Compound, System, Functional, Remark, Result
reaction SiH₃SiH₂* → SiH₃* + SiH₂* on the Ru/Si termination of CsCl-type RuSi(110) precovered by Si at 8.2 per nm², lateral cell area: 0.97 nm², harmonic transition-state theory on RPBE//rev-vdW-DF2, a pose with a barely broken bond is lower; an adsorbed state may be short-lived, "log10(k_rev/s⁻¹) at 300 °C, per site at unit coverages -1.2"
the reaction Si2H6* → 2 SiH3* on Si-terminated IrSi(011) (axes b < a < c) precovered with 4.4 PF3 per nm², 1.57 nm² cell, harmonic transition-state theory on RPBE//rev-vdW-DF2, "an adsorbed state may be short-lived; only an estimate, as no saddle converged; further bonds break past the saddle", "log10(k_rev/s⁻¹) at 300 °C, per site at unit coverages -1.4"
the reaction Ir(cod)(Cp)* + O* → Ir(cyclo[CCHCHCHCH])(cod)* + OH* on Ir(111), "cod: 1,5-cyclooctadiene", harmonic transition-state theory on rev-vdW-DF2, "this method missed its lab check on barriers; an adsorbate's ring lies on the surface, and has nearly left its metal; a lower path, on which other bonds change too, may exist; only an estimate, as no saddle converged", "log10(k_rev/s⁻¹) at 300 °C, per site at unit coverages -14.0"
surface reaction SiH₂Cl₂* → SiHCl₂* + H* on silicon-terminated TaSi₂(10-12) precovered with 3.9 N(CH₃)₂/nm², lateral cell area: 1.53 nm², harmonic transition-state theory on rev-vdW-DF2, "this method missed its lab check on clean surfaces' barriers; the layer rearranges into a higher form than its reference, and a lower one may exist; the surface itself rearranges; getting through the layer probably has a higher barrier", "log10(k_rev/s⁻¹) at 300 °C, per site at unit coverages 9.8"
reaction Ru(Cp)* + O* → Ru(cyclo[CCHCHCHCH])* + OH* on Ru(0001), -, harmonic transition-state theory on optB88-vdW//rev-vdW-DF2, "the same calculation in rev-vdW-DF2 missed its lab check on barriers; an adsorbate's ring lies on the surface, and has nearly left its metal", "log10(k_rev/s⁻¹) at 300 °C, per site at unit coverages 2.9"
"elementary step AlH(CH₃)₂* → Al(CH₃)₂* + H* on Al₃Sc(111) (Al/Sc termination, Sc precoverage 10.3 nm⁻²)", lateral cell area: 1.16 nm², harmonic transition-state theory on r²SCAN+rVV10//rev-vdW-DF2, the same calculation in rev-vdW-DF2 missed its lab check on clean surfaces' barriers; may include the slab's own magnetism; the program warned about an electronic state, "log10(k_rev/s⁻¹) at 300 °C, per site at unit coverages 7.2"
elementary step Al(CH₃)₃Cl* + NiCl* → Al(CH₃)₂Cl* + Ni(CH₃)Cl* on Al-terminated NiAl(100), -, harmonic transition-state theory on rev-vdW-DF2, "this method missed its lab check on barriers; the saddle has no imaginary mode on a rigid slab; close to its periodic image, so may depend on the cell's size", "log10(k_rev/s⁻¹) at 300 °C, per site at unit coverages 1.0"
*Al(CH₃)₂Cl₂ → *Al(CH₃)₂Cl + *Cl on the Al/Ru-terminated RuAl(110) facet, -, harmonic transition-state theory on rev-vdW-DF2, this method missed its lab check on barriers; no saddle was found on the path; further bonds break past the saddle, "log10(k_rev/s⁻¹) at 300 °C, per site at unit coverages 10.6"
reaction Si3H8* → SiH3SiH2* + SiH3* on Ni-terminated δ-Ni2Si(100) (axes b < a < c) precovered with 5.7 CO per nm², lateral cell area: 1.05 nm², harmonic transition-state theory on RPBE//rev-vdW-DF2, "the layer rearranges into a higher form than its reference, and a lower one may exist; the barrier may be too high, as the path starts above the reactants' lowest state", "log10(k_rev/s⁻¹) at 300 °C, per site at unit coverages -6.0"
the reaction Si3H8* → SiH3SiHSiH3* + H* on Si-terminated PtSi(011) (axes b < a < c) precovered with 3.8 CH2CHCH2 per nm², 1.58 nm² cell, harmonic transition-state theory on RPBE//rev-vdW-DF2, -, "log10(k_rev/s⁻¹) at 300 °C, per site at unit coverages -6.5; log10 of the reactive sticking coefficient at 300 °C, neglecting site blocking by the layer -26.8"
reaction Ti(CH3)2Cp2* → Ti(CH2)(CH3)Cp2* + H* on Si/Ti-terminated C54-TiSi2(131) (axes a < b < c), -, harmonic transition-state theory on r²SCAN+rVV10//rev-vdW-DF2, "the same calculation in rev-vdW-DF2 missed its lab check on barriers; an adsorbate's ring lies on the surface, and has nearly left its metal; the barrier may be too low, as DFT didn't follow the whole path", "log10(k_rev/s⁻¹) at 300 °C, per site at unit coverages 6.3"
the reaction SiH3CH3* → CH3* + SiH3* on Ni/Si-terminated NiSi(111) precovered with 1.3 iPr-amd per nm², "1.54 nm² cell, iPr-amd: N,N'-diisopropylacetamidinate", harmonic transition-state theory on optB88-vdW//rev-vdW-DF2, "the same calculation in rev-vdW-DF2 missed its lab check on clean surfaces' barriers; only an estimate, as no saddle converged", "log10(k_rev/s⁻¹) at 300 °C, per site at unit coverages -8.0; log10 of the reactive sticking coefficient at 300 °C, neglecting site blocking by the layer -12.2"